First-principles data

HSE06@PBE run on BiSbS3, sheet finished: theoretical direct band gap = 1.744 eV
SevenNet-0+D3(BJ) (machine-learned potential) run on Y₂GaAlO₆ [R3, no. 146] finished: formation energy from the elements = -3.11 eV/atom
r2SCAN meta-GGA run on anti-CdCl2-type caesium oxide, -0.75% biaxial strain in the (0001) plane finished: average electron effective mass = 0.38 m_0
HSE06@PBE run on K₅AuAs₂ [P6₃/mmc, no. 194], +0.8% biaxial strain in the (10-10) plane finished: theoretical direct band gap = 1.009 eV
rev-vdW-DF2 run on PbZrTe3 [R3m] finished: formation energy from the elements = -0.61 eV/atom
DFT (PBEsol) run on WMo5 [P2/m], -1.5% uniaxial strain along [100], other dimensions held finished: near-Fermi-level density of states (DOS, window half-width ≈ 0.2 eV) = 0.588 states/eV per atom, uniaxial stress (+ tensile, − compressive) = -6.809 GPa
DFT-LDA run on WSeTe, free-standing 2D crystal (remark: doubtful) finished: electron affinity (EA) = 4.11 eV
DFT (PBE) run on GaScBN3 [P3m1] finished: theoretical E_g = 2.39 eV
MS2 run on CoNi2Si6 [Immm] finished: near-Fermi-level density of states (DOS, window half-width ≈ 0.2 eV) = 0.130 states/eV per atom
DFT (PBEsol) run on LaAl₃C₃ [P6₃/mmc, no. 194], +2.4% biaxial strain in the (0001) plane finished: near-Fermi-level density of states (DOS, window half-width ≈ 0.4 eV) = 0.158 states/eV per atom, strain energy = 14.95 meV per atom, mean in-plane stress (negative in compression) = 7.248 GPa
optB88-vdW run on In₂Al₄N₅Sb [P3m1, no. 156] (remark: doubtful: it includes the strain energy of another functional's geometry) finished: formation energy from the elements = -0.96 eV/atom
DFT (PBEsol) run on LiMg₁₄BiO₁₆ [P4/mmm, no. 123], +2% biaxial strain in the (001) plane, other dimensions held finished: mean nearest-neighbour (NN) spacing = 2.086 Å, smallest first-neighbour distance of lithium = 2.158 Å, d_max from Li to its first coordination shell = 2.248 Å
DFT (PBE) run on SnGeSi4N8 [Pm], +2.4% uniaxial strain along [100] finished: average electron effective mass = 0.42 m_0
DFT (PBE) run on Tl₂TeCl₆ [Fm-3m, no. 225], +2% uniaxial strain along [001] finished: average electron effective mass = 0.45 m_0
DFT (PBEsol) run on MgZnSe₂ [Cm, no. 8], -0.8% biaxial strain in the (100) plane finished: average electron effective mass = 0.15 m_0
rev-vdW-DF2 run on Al2B4N5P [Cm] finished: cell parameter a = 14.19 Å, lattice parameter b = 2.819 Å, length of lattice vector c = 9.326 Å, volumetric mass density = 2.338 g/cc, mean nearest-neighbour (NN) spacing = 1.571 Å, lattice angle β of the conventional cell = 131.0 degrees
DFT (PBEsol) run on Ba2SrTi3O9 [Cmmm] finished: formation energy from the elements = -3.27 eV/atom
PET-OMat-S (machine-learned potential) run on Ag3PTe4 [I-42m] finished: V/N = 31.3 A^3/atom
DFT (PBEsol) run on In₃AlP₃As [Aem2, no. 39] finished: d_max from In to its first coordination shell = 2.621 Å
DFT (PBE) run on DyV₈As₅ [Pmmn, no. 59] finished: cell parameter a = 3.339 Å, lattice parameter b = 12.14 Å, length of lattice vector c = 10.78 Å
DFT (PBE) run on InTe (indium monotelluride) [Fm-3m, no. 225], -1% uniaxial strain along [001] finished: lowest q = 0 optical phonon frequency ν_opt (minus sign if imaginary) = 74.32 cm^-1
DFT (PBE) run on Y₂Fe₁₂P₇ [P-3, no. 147] finished: V/N = 12.1 A^3/atom
HSE06@PBE run on Ga6Al2TeSe7 [P3m1], at 4 GPa finished: theoretical E_g = 0.83 eV
PET-OMat-S (machine-learned potential) run on HfZrV₂O₈ [Pm, no. 6] finished: bulk elastic modulus = 65 GPa